Computed values

TASK on r²SCAN+rVV10 geometries run on ferroelectric o-phase (Pca21) HfO2 (111) layer between two grounded Ru (0001) contacts, 6 cation planes thick, hcp Ru strained to fit the film, abrupt single-domain model, polarization counted from cubic fluorite, with 1/2 N added for each outermost cation at its top interface, polarized away from the top interface (remark: not checked against measurements) finished: electron barrier shift ΔΦ_e at the upper interface (nonstoichiometric minus stoichiometric) = 0.42 eV